Computed values

Crystal & Space group & System & Theory & Remark & Result & measured \\
\hline
Rh2Pd3 & I4/mmm & - & DFT-PBEsol & - & atomic volume 14.1 Å^3/atom & - \\
LiO$_4$RbW & No. 82 & - & DFT (r2SCAN) & - & lowest zone-centre optic mode frequency (negative when imaginary) 74.52 cm^-1; mean electronic dielectric constant ε$_∞$ 2.452; long-wavelength index of refraction (isotropic average) 1.566; optical birefringence (extraordinary minus ordinary) 0.006 & - \\
CuSSe$_2$SnY & No. 9 & - & SevenNet-l3i5 (machine-learned potential) & - & atomic volume 24.0 Å^3/atom & - \\
ScAlN2 & P-4m2 & at 4.5 GPa & DFT (LDA) & - & theoretical band gap E$_g$ 2.01 eV & - \\
CdCuOS & No. 129 & (100) in-plane biaxial strain of +1.5%, no out-of-plane cell relaxation & DFT (LDA) & - & N(E) within ~0.2 eV of E$_F$ 0.275 states/eV per atom & - \\
AlLaPd$_2$ & No. 166 & - & hybrid DFT (HSE06) & - & N(E) within ~0.2 eV of E$_F$ 0.446 states/eV per atom; ⟨v$_F$⟩ 6.395 10⁵ m/s & - \\
MgHg2Te3 & P3m1 & - & PET-OMAD-S (machine-learned potential) & - & formation energy from the elements -0.36 eV atom⁻¹ & - \\
HfRu$_2$Si$_2$ & No. 139 & - & DFT-PBEsol & without LO-TO splitting & ω$_{max}$(Γ) 520 cm^-1 & - \\
C$_3$Ti$_4$ & No. 139 & - & PBEsol+DMFT & - & largest persistent d-electron local moment in the paramagnet 0.078 Bohr magnetons; largest instantaneous d-shell moment m$_{inst}$ 1.543 Bohr magnetons; mass enhancement m*/m 1.115 & - \\
MgPtTe & No. 216 & - & DFT-PBEsol & - & lattice parameter along the a axis 6.330 Å; crystallographic density D$_x$ 9.088 g/cm3; average nearest-neighbor distance ⟨d$_{NN}$⟩ 2.741 Å & - \\
AsNiZn & No. 216 & - & DFT-PBEsol & - & formation energy from the elements -0.25 eV atom⁻¹ & - \\
MnFe2Ni & I4/mmm & - & DFT (r2SCAN) & doubtful: it relaxed to a cell whose proportions differ from the given one's by over 8% & magnetization M 2.43 μ_B/atom & - \\
AgPtVW & No. 47 & - & DFT-PBEsol & - & incompressibility 244 GPa & - \\
AuCl$_6$Ti & No. 2 & - & DFT (r2SCAN) & - & maximum atom-resolved spin moment 0.395 Bohr magnetons & - \\
Al$_2$Ru$_3$W & No. 123 & biaxial ε$_∥$ = +1%, (100) plane & HISS & - & lowest zone-centre optic mode frequency (negative when imaginary) 112.2 cm^-1 & - \\
LuScTe2BrCl & Pmm2 & +3% biaxial strain in the (001) plane & r2SCAN+rVV10 & - & E$_{strained}$ − E$_{unstrained}$ 16.65 meV atom⁻¹; mean in-plane normal stress in the tension-positive convention 2.723 GPa & - \\
GeSiTi$_2$V$_2$ & No. 99 & - & MACE-MPA-0 (machine-learned potential) & - & incompressibility 148 GPa & - \\
MgHfN2 & R-3m & - & optB88-vdW & - & atomic volume 11.4 Å^3/atom & - \\
As$_3$B$_3$GaSb & No. 156 & - & hybrid DFT (HSE06) & without LO-TO splitting & ω$_{max}$(Γ) 678 cm^-1 & - \\
β-GaS & P63/mmc & - & DD-r2SCANH & - & theoretical band gap E$_g$ 2.74 eV & band gap 2.5 eV \\
AlB2P3 & P3m1 & - & DFT-PBEsol & - & lowest zone-centre optic mode frequency (negative when imaginary) 109.2 cm^-1 & - \\
titanium trialuminide & No. 47 & - & PET-OMat-S (machine-learned potential) & - & atomic volume 16.3 Å^3/atom & - \\
InN$_4$Sc$_2$Y & No. 119 & - & DFT-PBEsol & - & elastic stiffness coefficient c$_{13}$ 113.9 GPa; elastic stiffness coefficient c$_{33}$ 344.0 GPa; elastic stiffness coefficient c$_{44}$ 134.9 GPa; ν (Hill average) 0.227; longitudinal wave speed c$_L$ in a polycrystal 7.782 km/s; transverse elastic wave velocity in the polycrystal 4.626 km/s & - \\
As$_4$Ga$_5$P & No. 82 & - & PBE0 & - & theoretical band gap E$_g$ 2.22 eV & GaP0.2As0.8 (alloy, F-43m): band gap 1.67 eV (polycrystal, 1e+17 carriers per cm³, 300 K, direct, electroreflectance) \\
Ag$_2$Ca$_3$Pd & No. 123 & - & BLYP & - & formation energy from the elements -0.63 eV atom⁻¹ & - \\
Al$_5$As$_2$N$_2$Sb & No. 160 & - & DFT (LDA) & doubtful: it includes the strain energy of another functional's geometry & formation energy from the elements -0.40 eV atom⁻¹ & - \\
B2 CdY & No. 221 & - & DFT-PBEsol & - & N(E) within ~0.2 eV of E$_F$ 1.150 states/eV per atom; ⟨v$_F$⟩ 3.045 10⁵ m/s; isotropically averaged Drude plasma energy 4.048 eV; mean ρ$_0$ × λ over crystal directions 11.85 10⁻¹⁶ Ω m² & - \\
RuTa$_2$W & No. 225 & - & OFR2 & doubtful & N(E) within ~0.2 eV of E$_F$ 0.442 states/eV per atom; ⟨v$_F$⟩ 3.065 10⁵ m/s & - \\
Cs3TaS4 & I-43m & - & EV93 & - & mean electronic dielectric constant ε$_∞$ 3.246; long-wavelength index of refraction (isotropic average) 1.802; optical birefringence (extraordinary minus ordinary) 0.000 & - \\
Ga4AsBi3 & P-43m & - & HISS & without LO-TO splitting & ω$_{max}$(Γ) 227 cm^-1 & - \\
GaZr$_5$ & No. 123 & - & DFT-PBEsol & - & incompressibility 103 GPa & - \\
CdS$_2$Zn & No. 31 & at the lattice parameters of CdZnSe$_2$ & DFT (r2SCAN) & - & average nearest-neighbor distance ⟨d$_{NN}$⟩ 2.491 Å; ⟨d$_{NN}$⟩ (S site, 4-fold coordination) 2.557 Å & - \\